At the DFT (PBEsol) level, the MoTa3 (100) surface (Pmma) (11.5 Å thick film) shows a surface energy per unit area of 2.8 J m-2.
At the DFT (PBEsol) level, the Al2PdPt2Zr3Mg (010) surface (Amm2) (18.6 Å thick film) shows a surface energy per unit area of 2.2 J m-2.
According to hybrid DFT (HSE06), the (001) surface of Al2MoO6 (P42/mnm) (17.1 Å film) has a surface energy per unit area of 1.4 J m-2.
According to HSE12, the Al2AgTi (100) surface (I-4m2) (7.8 Å thick film) (remark: doubtful: it includes the strain energy of another functional's geometry) has a surface energy per unit area of 1.7 J m-2.
At the PET-MAD-S 1.6 (machine-learned potential) level, the Sn3RhLa (100) surface (I4mm) (7.1 Å thick film) shows a surface energy per unit area of 0.9 J m-2.
At the hybrid DFT (HSE06) level, the SnFe5 (10-10) surface (P-3m1) (7.1 Å thick film) (remark: doubtful: it includes the strain energy of another functional's geometry) shows a surface energy per unit area of 1.9 J m-2.
According to PET-OMat-S (machine-learned potential), the CuY6Se3S2 (010) surface (C2/m) (5.9 Å thick film) has a surface energy per unit area of 0.9 J m-2.
According to MS-B86bl, the (100) surface of NbWMo2 (Immm) (11.1 Å film) (remark: doubtful: it includes the strain energy of another functional's geometry) has a surface energy per unit area of 3.6 J m-2.
At the hybrid DFT (HSE06) level, the Zr2BN (001) surface (Cmcm) (8.0 Å thick film) (remark: doubtful: it includes the strain energy of another functional's geometry) shows a surface energy per unit area of 2.7 J m-2.
At the HSEsol+SOC level, the (110) surface of LaRhP (I41md) (7.2 Å film) (remark: doubtful: it includes the strain energy of another functional's geometry) shows a surface energy per unit area of 1.3 J m-2.
At the vdW-DF-cx level, the (100) surface of BaAu2ZnIn (I-4m2) (9.0 Å film) (remark: doubtful: it includes the strain energy of another functional's geometry) shows a surface energy per unit area of 1.0 J m-2.
At the SevenNet-l3i5 (machine-learned potential) level, the Ti4HfC2N3 (110) surface (I4mm) (4.3 Å thick film) shows a surface energy per unit area of 1.4 J m-2.
At the optB88-vdW level, the (11-20) surface of AuCu2Sn3 (R-3) (7.3 Å film) (remark: doubtful: it includes the strain energy of another functional's geometry) shows a surface energy per unit area of 1.0 J m-2.
At the DFT (r2SCAN) level, the InAg2 (001) surface (Cmcm) (4.8 Å thick film) shows a surface energy per unit area of 0.7 J m-2.
At the hybrid DFT (HSE06) level, the Cu3SrGe2 (100) surface (C2/m) (14.2 Å thick film) (remark: doubtful: it includes the strain energy of another functional's geometry) shows a surface energy per unit area of 0.9 J m-2.
At the HISS level, the SnFe8 (001) surface (I4/mmm) (7.1 Å thick film) (remark: doubtful: it includes the strain energy of another functional's geometry) shows a surface energy per unit area of -0.6 J m-2.
At the hybrid DFT (HSE06) level, the HgNa2Se2 (110) surface (I4/mmm) (9.0 Å thick film) shows a surface energy per unit area of 0.1 J m-2.
At the PET-OMat-S+D3(BJ) (machine-learned potential) level, the Cd3Mg2Se2Te3 (100) surface (I-4m2) (8.9 Å thick film) shows a surface energy per unit area of 0.4 J m-2.
According to PET-MAD-S 1.6 (machine-learned potential), the (10-11) surface of Ag2Al3 (R-3m) (10.2 Å film) has a surface energy per unit area of 1.1 J m-2.
According to PET-OMAD-S (machine-learned potential), the Hf3N (10-10) surface (R-3c) (8.0 Å thick film) has a surface energy per unit area of 2.2 J m-2.
According to hybrid DFT (HSE06), the anticotunnite Cs2S (010) surface (13.2 Å thick film) has a surface energy per unit area of 0.2 J m-2.
According to BEEF-vdW, the InCuAu2 (100) surface (I4/mmm) (6.3 Å thick film) (remark: doubtful: it includes the strain energy of another functional's geometry) has a surface energy per unit area of 0.7 J m-2.
According to DFT (r2SCAN), the TlAt (001) surface (Fm-3m) (14.0 Å thick film) has a surface energy per unit area of 0.1 J m-2.
At the r2SCAN+SOC level, the Rh3Ru (0001) surface (P63/mmc) (4.3 Å thick film) shows a surface energy per unit area of 2.3 J m-2.
At the DFT (PBEsol) level, the WV (110) surface (P4/nmm) (8.7 Å thick film) shows a surface energy per unit area of 3.2 J m-2.
According to SevenNet-l3i5 (machine-learned potential), the (110) surface of MnIr4 (I4/m) (4.2 Å film) (remark: not the ground state) has a surface energy per unit area of 3.0 J m-2.
At the DFT (PBEsol) level, the Zr3Sn2Se8 (110) surface (C2/m) (13.3 Å thick film) shows a surface energy per unit area of 0.4 J m-2.
According to vdW-DF3-opt1, the Zn2Au2Pd5 (001) surface (C2/m) (11.3 Å thick film) (remark: doubtful: it includes the strain energy of another functional's geometry) has a surface energy per unit area of 1.7 J m-2.
According to PBEsol+D3(BJ), the Sr4SbTe2Cl (100) surface (I4/mmm) (16.3 Å thick film) (remark: doubtful: it includes the strain energy of another functional's geometry) has a surface energy per unit area of 0.6 J m-2.
At the BEEF-vdW level, the CuPd2Sc (100) surface (I4/mmm) (4.0 Å thick film) (remark: doubtful: it includes the strain energy of another functional's geometry) shows a surface energy per unit area of 1.5 J m-2.
According to DFT (PBEsol), the full-Heusler GaMnCo2 (110) surface (4.0 Å thick film) has a surface energy per unit area of 2.4 J m-2.
At the PET-OMat-S (machine-learned potential) level, the Sn5GaMg4 (110) surface (P4/mmm) (9.4 Å thick film) shows a surface energy per unit area of 0.4 J m-2.